First-principles data

crystal & case & theory & remark & result \\
\hline
Al/Rh-terminated RhAl(110) with one Rh atom 0.2 Å below the surface replaced by N & N does not stay on-site when relaxed & rev-vdW-DF2 & this method missed its lab check on pure metals; metastable, as the impurity lies lower away from the site & substitution energy E$_{sub}$ with NH$_{3}$ gas minus 3/2 H$_{2}$ as the N reservoir and solid Rh as the Rh reservoir 2.88 eV; segregation energy relative to the equivalent site 4.3 Å below the surface (negative if this site is favored) -1.06 eV \\
Mg substituting for one Nb atom at a depth of 1.2 Å in Si-terminated NbSi$_{2}$(10$\bar{1}$2) & - & RPBE on rescaled rev-vdW-DF2 geometries & the same calculation in rev-vdW-DF2 missed its lab check on pure metals & reaction energy ΔE for host + Mg(s) → Mg-substituted host + Nb(s) 1.17 eV; segregation energy relative to the equivalent site 4.1 Å below the surface (negative if this site is favored) -1.71 eV \\
Si in place of one Ni atom in the top plane of the ferromagnetic Ni(111) surface & - & BEEF-vdW on rescaled rev-vdW-DF2 geometries & the same calculation in rev-vdW-DF2 missed its lab check on pure metals & reaction energy for substituting Si for Ni, consuming solid Si and forming ferromagnetic solid Ni -1.68 eV; segregation energy relative to the equivalent site 4.0 Å below the surface (negative if this site is favored) -0.21 eV \\
one Sb atom replacing one Si atom 3.0 Å under the Si-terminated (111) face of NiSi$_{2}$ & - & RPBE on rescaled rev-vdW-DF2 geometries & the same calculation in rev-vdW-DF2 missed its lab check on pure metals & substitution energy E$_{sub}$ with SbH$_{3}$ gas minus 3/2 H$_{2}$ as the Sb reservoir and solid Si as the Si reservoir 0.71 eV; segregation energy relative to the equivalent site 4.6 Å below the surface (negative if this site is favored) -0.02 eV \\
single substitutional As impurity in the surface plane of Al(111) & - & r2SCAN+rVV10 on rescaled rev-vdW-DF2 geometries & the same calculation in rev-vdW-DF2 missed its lab check on pure metals & substitution energy E$_{sub}$ with AsH$_{3}$ gas minus 3/2 H$_{2}$ as the As reservoir and solid Al as the Al reservoir -0.54 eV; segregation energy relative to the equivalent site 4.7 Å below the surface (negative if this site is favored) -0.55 eV \\
W in place of one Mo atom 5.2 Å below the Mo(111) surface & - & rev-vdW-DF2 & this method missed its lab check on pure metals & reaction energy ΔE for host + W(s) → W-substituted host + Mo(s) 0.02 eV \\
Zr_Al in IrAl(110) (Al/Ir-terminated, site depth 4.4 Å) & - & RPBE on rescaled rev-vdW-DF2 geometries & the same calculation in rev-vdW-DF2 missed its lab check on pure metals & reaction energy ΔE for host + Zr(s) → Zr-substituted host + Al(s) 0.66 eV \\
Ni in place of one Rh atom 0.8 Å below the Si-terminated MnP-type RhSi(011) surface & axes b < a < c & BEEF-vdW on rescaled rev-vdW-DF2 geometries & the same calculation in rev-vdW-DF2 missed its lab check on pure metals & substitutional formation energy referenced to ferromagnetic solid Ni and to solid Rh 0.53 eV; segregation energy relative to the equivalent site 3.3 Å below the surface (negative if this site is favored) -0.10 eV \\
Ga in place of one Ru atom 4.2 Å below the Ru/Si-terminated CsCl-type RuSi(110) surface & - & BEEF-vdW on rescaled rev-vdW-DF2 geometries & the same calculation in rev-vdW-DF2 missed its lab check on pure metals & substitution energy E$_{sub}$ with GaH$_{3}$ gas minus 3/2 H$_{2}$ as the Ga reservoir and solid Ru as the Ru reservoir 1.94 eV \\
substitutional B at a lattice site 4.5 Å below the stepped Rh(211) surface & B does not stay on-site when relaxed & r2SCAN+rVV10 on rescaled rev-vdW-DF2 geometries & the same calculation in rev-vdW-DF2 missed its lab check on pure metals; the slab may have a lower magnetic state & substitution energy E$_{sub}$ with BH$_{3}$ gas minus 3/2 H$_{2}$ as the B reservoir and solid Rh as the Rh reservoir 0.17 eV \\
Ni/Si-terminated NiSi(111) with one Si atom 4.9 Å below the surface replaced by P & crystal axes b, a, c in order of increasing length & RPBE on rescaled rev-vdW-DF2 geometries & the same calculation in rev-vdW-DF2 missed its lab check on pure metals & substitution energy E$_{sub}$ with PH$_{3}$ gas minus 3/2 H$_{2}$ as the P reservoir and solid Si as the Si reservoir 0.33 eV \\
Sn_W substitutional defect in amorphous WN & avg. over sites & RPBE on r2SCAN geometries & not checked against measurements; a learned potential made the glass & substitution energy relative to bulk Sn and bulk W 2.32 eV \\
Co/Si-terminated CoSi$_{2}$(110) with one Si atom in the outermost plane replaced by Ti & - & RPBE on rescaled rev-vdW-DF2 geometries & the same calculation in rev-vdW-DF2 missed its lab check on pure metals & reaction energy ΔE for host + Ti(s) → Ti-substituted host + Si(s) 0.04 eV; segregation energy relative to the equivalent site 3.8 Å below the surface (negative if this site is favored) 0.31 eV \\
single substitutional Al impurity in the surface plane of Ru(10$\bar{1}$1) & - & rev-vdW-DF2 & this method missed its lab check on pure metals & reaction energy ΔE for host + Al(s) → Al-substituted host + Ru(s) -1.75 eV; segregation energy relative to the equivalent site 4.4 Å below the surface (negative if this site is favored) -1.13 eV \\
Zr on W's site in amorphous WN & mean over sites & PBEsol on r2SCAN geometries & not checked against measurements; a learned potential made the glass & substitution energy relative to bulk Zr and bulk W -2.47 eV \\
Si_Cu substitutional defect in amorphous Cu$_{50}$Ta$_{50}$ & avg. over sites & r²SCAN & not checked against measurements; a learned potential made the glass; only 2 sites gave a value & substitution energy relative to bulk Si and bulk Cu -1.14 eV \\
W substituting for one Ti atom at a depth of 1.3 Å in Al-terminated Al$_{3}$Ti(110) & - & BEEF-vdW on rescaled rev-vdW-DF2 geometries & the same calculation in rev-vdW-DF2 missed its lab check on pure metals & reaction energy ΔE for host + W(s) → W-substituted host + Ti(s) 0.57 eV; segregation energy relative to the equivalent site 4.0 Å below the surface (negative if this site is favored) -0.07 eV \\
Hf-substituted NiAl(110) (one Al replaced in the terminating Al/Ni plane) & - & BEEF-vdW on rescaled rev-vdW-DF2 geometries & the same calculation in rev-vdW-DF2 missed its lab check on pure metals & reaction energy ΔE for host + Hf(s) → Hf-substituted host + Al(s) 0.36 eV; segregation energy relative to the equivalent site 4.2 Å below the surface (negative if this site is favored) -0.45 eV \\
Pd_Ru substitutional defect in amorphous Ru$_{50}$Ta$_{50}$ & avg. over sites & r²SCAN & not checked against measurements; a learned potential made the glass; only 2 sites gave a value & substitution energy relative to bulk Pd and bulk Ru 0.02 eV \\
Sb substituting for one Si atom at a depth of 0.6 Å in Si-terminated C54 TiSi$_{2}$(111) & shortest axis a, longest axis c, antimony relaxes out of the lattice site & r2SCAN+rVV10 on rescaled rev-vdW-DF2 geometries & the same calculation in rev-vdW-DF2 missed its lab check on pure metals; the clean surface is partly reconstructed & substitution energy E$_{sub}$ with SbH$_{3}$ gas minus 3/2 H$_{2}$ as the Sb reservoir and solid Si as the Si reservoir -1.69 eV; segregation energy relative to the equivalent site 4.4 Å below the surface (negative if this site is favored) -1.53 eV \\
substitutional W at a site 1.2 Å below the Cu(110) surface & - & r2SCAN+rVV10 on rescaled rev-vdW-DF2 geometries & the same calculation in rev-vdW-DF2 missed its lab check on pure metals & reaction energy ΔE for host + W(s) → W-substituted host + Cu(s) 2.26 eV; segregation energy relative to the equivalent site 3.7 Å below the surface (negative if this site is favored) 0.00 eV \\
one Cu atom replacing one Si atom 1.9 Å under the Si-terminated (10$\bar{1}$2) face of TaSi$_{2}$ & - & RPBE on rescaled rev-vdW-DF2 geometries & the same calculation in rev-vdW-DF2 missed its lab check on pure metals & reaction energy ΔE for host + Cu(s) → Cu-substituted host + Si(s) 1.39 eV; segregation energy relative to the equivalent site 4.2 Å below the surface (negative if this site is favored) 0.13 eV \\
one O atom replacing one Si atom 0.4 Å under the Si-terminated (021) face of ZrSi$_{2}$ & axes c < a < b, O relaxes off the site & rev-vdW-DF2 & this method missed its lab check on pure metals & incorporation energy of O in place of Si (vs. gaseous H$_{2}$O less H$_{2}$ for O, crystalline Si for the removed atom) -0.85 eV; segregation energy relative to the equivalent site 5.3 Å below the surface (negative if this site is favored) -2.74 eV \\
substitutional W at a site 4.6 Å below the Nb(110) surface & - & r2SCAN+rVV10 on rescaled rev-vdW-DF2 geometries & the same calculation in rev-vdW-DF2 missed its lab check on pure metals & reaction energy ΔE for host + W(s) → W-substituted host + Nb(s) -0.10 eV \\
Ge in place of one W atom in the top plane of the W(110) surface & - & rev-vdW-DF2 & this method missed its lab check on pure metals & reaction energy ΔE for host + Ge(s) → Ge-substituted host + W(s) -1.14 eV; segregation energy relative to the equivalent site 4.4 Å below the surface (negative if this site is favored) -2.27 eV \\
Al_Si defect 3.5 Å beneath the Ni-terminated (100) surface of δ-Ni$_{2}$Si & crystal axes b, a, c in order of increasing length & RPBE on rescaled rev-vdW-DF2 geometries & the same calculation in rev-vdW-DF2 missed its lab check on pure metals; the clean slab may be magnetic & reaction energy ΔE for host + Al(s) → Al-substituted host + Si(s) 0.12 eV \\
Al-terminated γ-TiAl(110) with one Al atom replaced by C at a depth of 2.7 Å & 4-atom reference cell for Miller indices, C off its nominal site in the optimized geometry & r2SCAN+rVV10 on rescaled rev-vdW-DF2 geometries & the same calculation in rev-vdW-DF2 missed its lab check on pure metals; the slab may have a lower magnetic state; metastable, as a structure with a displaced host atom lies over 1 eV lower & substitution energy of C for Al (C referenced to gas-phase CH$_{4}$ minus 2 H$_{2}$, Al to solid Al) 3.29 eV; segregation energy relative to the equivalent site 5.5 Å below the surface (negative if this site is favored) -0.15 eV \\
one Ta atom replacing one Al atom 5.8 Å under the Al-terminated (100) face of RuAl & - & BEEF-vdW on rescaled rev-vdW-DF2 geometries & the same calculation in rev-vdW-DF2 missed its lab check on pure metals & reaction energy ΔE for host + Ta(s) → Ta-substituted host + Al(s) -0.43 eV \\
Ag substituting for one Mo atom at a depth of 1.5 Å in Si-terminated Mo$_{3}$Si(110) & Ag does not stay on-site when relaxed & r2SCAN+rVV10 on rescaled rev-vdW-DF2 geometries & the same calculation in rev-vdW-DF2 missed its lab check on pure metals & reaction energy ΔE for host + Ag(s) → Ag-substituted host + Mo(s) 1.76 eV; segregation energy relative to the equivalent site 4.1 Å below the surface (negative if this site is favored) -1.21 eV \\
S-substituted Al$_{3}$Sc(111) (one Al replaced in the terminating Al/Sc plane) & - & BEEF-vdW on rescaled rev-vdW-DF2 geometries & the same calculation in rev-vdW-DF2 missed its lab check on pure metals; metastable, as the impurity lies lower away from the site & incorporation energy of S in place of Al (vs. gaseous H$_{2}$S less H$_{2}$ for S, crystalline Al for the removed atom) -0.99 eV; segregation energy relative to the equivalent site 4.9 Å below the surface (negative if this site is favored) -1.35 eV \\
ferromagnetic Co(0001) with one Co atom at a depth of 1.9 Å replaced by Cu & - & BEEF-vdW on rescaled rev-vdW-DF2 geometries & the same calculation in rev-vdW-DF2 missed its lab check on pure metals & reaction energy for substituting Cu for Co, consuming solid Cu and forming ferromagnetic solid Co 0.57 eV; segregation energy relative to the equivalent site 4.0 Å below the surface (negative if this site is favored) 0.10 eV \\
substitutional N at a lattice site 4.6 Å below the stepped Ir(211) surface & N does not stay on-site when relaxed & r2SCAN+rVV10 on rescaled rev-vdW-DF2 geometries & the same calculation in rev-vdW-DF2 missed its lab check on pure metals & substitution energy E$_{sub}$ with NH$_{3}$ gas minus 3/2 H$_{2}$ as the N reservoir and solid Ir as the Ir reservoir 4.73 eV \\